First-principles data

Within hybrid DFT (HSE06), V_O–2H complex near the interface of a-Al2O3 on a-InGaZn4O7 (d_int = 5.2 Å (in a-Al2O3, from interface #1)) (remark: one site in one model; a nearby site is lower; a lower state of another sort isn't counted; includes a wider rearrangement of the stack; a lower structure may be missing; not checked against measurements) is found to have a binding energy, positive = bound, referenced to 2 separate H interstitial atoms 4.5 Å into the amorphous Al2O3, at E_F = E_C(a-InGaZn4O7) of -1.29 eV.